Calculated properties

formula; symmetry; case; functional; remark; result
Bi4HgSn2Zn; I-4; -; HSE06; -; computed energy band gap 0.00 eV
Ga3NiZr2; R-3m; -; PBEsol; -; "density of states within about 0.4 eV of the Fermi energy 0.814 states/eV per atom; highest Γ-point phonon frequency of the simulation cell 296.3 1/cm"
IrTi2; I4/mmm; -; MACE-MPA-0 (machine-learned potential); -; lowest zone-centre optic mode frequency (negative when imaginary) 166.3 1/cm
Mg2ZnO3; Immm; -; r2SCAN; -; formation enthalpy -2.10 eV per atom
Cu2GeHgS2Te2; Fmm2; +0.8% (010) biaxial strain; PBEsol; -; "density of states within about 0.2 eV of the Fermi energy 0.132 states/eV per atom; strain energy E_s 1.068 meV/atom; average in-plane normal stress (+ tensile, − compressive) 0.876 GPa"
bromosilane (SiH3Br); Cmc2_1; at 2 gigapascals; HSE06+D3; -; lowest zone-centre optic mode frequency (negative when imaginary) 49.66 1/cm
HgMg3Se4; R-3m; -; MACE-MPA-0 (machine-learned potential); -; volume per atom 22.0 Å³/atom
Al2As2GaInSb2; Cm; uniaxial strain ε = +3.6% along [010]; M06-2X; -; computed energy band gap 3.25 eV
Ba6S5Te; C2/m; -; PBEsol; -; bulk elastic modulus 43 GPa
Mn3Pt2; P4/mmm; uniaxial strain ε = -2% along [100]; PBEsol; "not the ground state; doubtful"; net magnetic moment μ 1.71 μB/atom
C2Ge2Mn3Ta; P3m1; -; BEEF-vdW; -; "density of states within about 0.2 eV of the Fermi energy 0.481 states/eV per atom; near-E_F spin polarization -18.72 %; highest spin moment of any atom 2.119 μB"
Al7As4GaN4; R3m; -; optB88-vdW; doubtful: it includes the strain energy of another functional's geometry; formation enthalpy -0.65 eV per atom
YScAg; I4mm; -; SevenNet-l3i5 (machine-learned potential); without LO-TO splitting; top zone-centre optical mode 155 1/cm
PtSnZr; F-43m; uniaxial strain ε = -1.5% along [001]; BEEF-vdW; -; "strain energy E_s 2.165 meV/atom; uniaxial normal stress (compression negative) -2.097 GPa"
Cd2Fe3Si; R-3m; +0.8% (0001) biaxial strain; SevenNet-0 (machine-learned potential); -; volume per atom 14.7 Å³/atom
In3AlSbAs3; Pmm2; -; WC; -; volume per atom 28.4 Å³/atom